First-principles data

Within revPBE, a neutral Al-on-In antisite defect in In2GaAlO6 (P-6m2) (periodic cell with 30 atoms) is found to have a calculated width of the largest electronic gap close to EF of 1.564 eV and a calculated energy gap between occupied and unoccupied states of 1.564 eV.

The (110) surface of BSb (F-43m) (7.5 Å film) was studied in PET-MAD-S 1.6 (machine-learned potential), where its E_surf equals 1.38 J/m^2.

The neutral Ga vacancy (site 2 of 2) in Lu3GaO6 (R-3) (relative to the pure elements, supercell of 40 atoms) was studied in r2SCAN+rVV10, where its E_form equals 10.03 eV.

Within LDA (VWN), the (10-10) surface plane of hcp Mg (5.5 Å thick layer) is found to have an average DOS within approximately ±0.2 eV of the Fermi level of 0.515 states/eV per atom.

Within GGA-PBE, gamma-TiCu (P4/nmm) is found to have an average DOS within approximately ±0.2 eV of the Fermi level of 0.624 states/eV per atom and a ⟨vF⟩ of 3.793 10⁵ m/s.

The (11-20) surface of HgCdSTe (R3m) (6.6 Å film) was studied in GGA-PBEsol, where its average nearest-neighbor distance equals 2.567 Å, its z_max − z_min of the slab's atomic positions equals 5.066 Å and its min. internuclear distance equals 2.473 Å.

A (0001) slab of Co (ca. 12 Å thick, outermost cobalt exchanged for palladium) was studied in GGA-PBEsol, where its average DOS within approximately ±0.2 eV of the Fermi level equals 0.883 states/eV per atom, its near-EF spin polarization equals -57.30 % and its max. atomic spin moment ms equals 1.779 Bohr magnetons.

A freestanding sheet of Cu2WP2Cl2 (Fmm2) (number of layers: 2) was studied in r2SCAN+D3(BJ) (remark: doubtful), where its conduction band minimum below the vacuum level equals 3.71 eV.

Within GGA-PBEsol, Cs3BrI2 (Cmmm) is found to have a softest optical mode frequency at q = 0 (negative if unstable) of 32.20 cm⁻¹.

Within r²SCAN, a freestanding sheet of GeSb2SeTe3 (R3m) (1-layer slab) (remark: doubtful: it includes the strain energy of another functional's geometry) is found to have an E_form of -0.10 eV per atom.

Within PBE+D3(BJ), a neutral S vacancy (site 4 of 8) in HfTiSn2S8 (P3m1) (36-atom cell) is found to have a mean radial shift ⟨Δr⟩ of the defect's first neighbours (negative if inward) of 0.003 Å and a largest host-atom relaxation distance of 0.700 Å.

The (11-20) surface of ScGaN2 (R-3m) (6.2 Å film) was studied in LDA (remark: doubtful: it includes the strain energy of another functional's geometry), where its E_surf equals 2.30 J/m^2.